Computed values

HSE06 with spin–orbit coupling run on In0.3125Ga0.6875As0.75P0.25/In0.5Al0.5As0.0625P0.9375 on GaAs(001) finished: CBM of In₀.₅Al₀.₅As₀.₀₆₂₅P₀.₉₃₇₅ relative to In₀.₃₁₂₅Ga₀.₆₈₇₅As₀.₇₅P₀.₂₅ = 0.318 eV, VBM of In₀.₃₁₂₅Ga₀.₆₈₇₅As₀.₇₅P₀.₂₅ relative to In₀.₅Al₀.₅As₀.₀₆₂₅P₀.₉₃₇₅ = 0.696 eV, computed Eg(In₀.₃₁₂₅Ga₀.₆₈₇₅As₀.₇₅P₀.₂₅) = 1.16 eV, computed Eg(In₀.₅Al₀.₅As₀.₀₆₂₅P₀.₉₃₇₅) = 2.18 eV
r2SCAN+rVV10 with HSE06 band edges run on Fm-3m CdO(100) on P-3m1 La2O3(0001) finished: VBM of CdO relative to La₂O₃ = 0.666 eV, CBM of CdO relative to La₂O₃ = -3.73 eV